DFT results

We ran r2SCAN meta-GGA on NbZrHf₂O [P4/mmm] and found that its formation energy from the elements is -1.1 eV atom⁻¹.

When AlBaLiAs₂ [C2/m] is calculated with r2SCAN meta-GGA, the electron effective mass along b is 0.14 m_e, the electron effective mass along a direction 6° from [001] is 1.2 m_e and the effective electron mass at 6° to the a* axis is 3.0 m_e.